Simulation summary

B1 LaS was studied in DFT (PBEsol), where its ρ(300 K) equals 14.4 uOhm cm. In the lab, LaS (Fm-3m) shows a resistivity of 25 μΩ cm (cubic).

CuAlTe2 in I-42d was studied in PET-OMAD-S (machine-learned potential), where its cell volume per atom equals 27.0 A^3/atom.

α-MoB2 in P6/mmm was studied in PET-MAD-S 1.6 (machine-learned potential), where its polycrystalline shear modulus in the Voigt-Reuss-Hill approximation equals 142.4 GPa, its VRH-averaged elastic modulus E equals 351.0 GPa, its C11 equals 463.4 GPa, its C12 equals 88.84 GPa, its C13 equals 153.2 GPa and its C33 equals 279.9 GPa. In the lab, MoB2 (phase not stated) shows a Young's modulus of 569 GPa.

Within MACE-MPA-0 (machine-learned potential), Ni3CuIn2 in P-6m2 is found to have a cell volume per atom of 16.3 A^3/atom.